{"formula": "amorphous Al2O3 with 7.2 F per nm²", "case": "reaction F* + RuO4 → RuO4F* (bound by one of its O in the place of that F), 1.11 nm² cell", "xc": "r2SCAN+rVV10", "remark": "one patch of a glass that a learned potential made; the slab has a lower form", "Bader charge of the reacting Al atom at the transition state [e]": 2.60, "Bader charge of the reacting F atom at the transition state [e]": -0.88, "Bader charge of the reacting Ru atom at the transition state [e]": 2.46, "Bader charge of the reacting O atom at the transition state [e]": -0.93}
{"formula": "otherwise H-covered AlN(0001)-2×2 with N adatoms", "case": "reaction NH2* + H* → NH3(g) (recombinative desorption) at an adatom and the nearest rest atom (N-H and Al-NH2), simulation cell of area 1.00 nm²", "xc": "r2SCAN+rVV10", "remark": "charges from the smooth valence density", "Bader charge of the reacting Al atom at the transition state [e]": 2.41, "Bader charge of the reacting H atom at the transition state [e]": 0.47}
{"formula": "α-phase AlF3(11-20)", "case": "ligand transfer F* + Si(CH3)4 → CH3* + SiF(CH3)3, which hands CH3 to a top Al atom (originally bonded to 5 F), cell area 1.39 nm²", "xc": "r2SCAN+rVV10", "Bader charge of the reacting Al atom at the transition state [e]": 2.62, "Bader charge of the reacting F atom at the transition state [e]": -0.90, "Bader charge of the reacting Si atom at the transition state [e]": 2.87, "Bader charge of the reacting C atom at the transition state [e]": -0.78}
{"formula": "α-cristobalite SiO2(101) terminated by 4.9 non-geminal single silanol groups per nm²", "case": "reaction O-AlMeCl* + H2O → O-AlCl(OH)* + CH4 (co-reactant's ligand exchange; following O-H* + AlMe2Cl → O-AlMeCl* + CH4; the grafted Al is bonded to one O and one OH of the surface), surface supercell of 1.63 nm²", "xc": "r2SCAN+rVV10", "Bader charge of the reacting Al atom at the transition state [e]": 2.54, "Bader charge of the reacting C atom at the transition state [e]": -0.74}